First-principles data

Q: What does PBEsol+D3(BJ) give for a neutral O vacancy in Mg3ZnO4 (P-43m) (32-atom cell, from the pure elements) (remark: doubtful: it includes the strain energy of another functional's geometry)?
A: The E_form is 5.5 eV.

Task: estimate the LDA result for a neutral Ge vacancy (site 2 of 7) in Ge7Si3 (Cm) (30-atom cell, Si-rich) (remark: doubtful: it includes the strain energy of another functional's geometry).
Answer: E_form 2.9 eV

Task: estimate the r²SCAN+SOC result for a neutral barium vacancy defect in BaPtIrGe2 (I-4m2, #119) (25-atom cell, from the pure elements) (remark: doubtful: it includes the strain energy of another functional's geometry).
Answer: E_form 2.6 eV

Q: What does PBEsol give for a neutral As vacancy (site 1 of 4) in Ga3BAs4 (P1) (32-atom cell, from the pure elements)?
A: The E_form is 2.5 eV.

Q: What does MS-B86bl give for a neutral Mg-on-Hf antisite in Mg2HfO4 (I41/amd) (28-atom cell, from the pure elements)?
A: The E_form is 7.5 eV.

Task: estimate the vdW-DF2 result for a neutral Mo-on-Te antisite in TaMoS3Te (Imm2) (24-atom cell, from the pure elements) (remark: doubtful: it includes the strain energy of another functional's geometry).
Answer: E_form 1.6 eV

Task: estimate the r2SCAN result for a neutral zirconium vacancy defect (next to 6 Se) in ZrPtSe2Te2 (P3m1, #156) (36-atom cell, from the pure elements) (remark: doubtful: it includes the strain energy of another functional's geometry).
Answer: E_form 6.5 eV

Q: What does LDA give for a neutral palladium vacancy defect in PdPtGe (P31m, #157) (27-atom cell, from the pure elements) (remark: doubtful: it includes the strain energy of another functional's geometry)?
A: The E_form is 1.1 eV.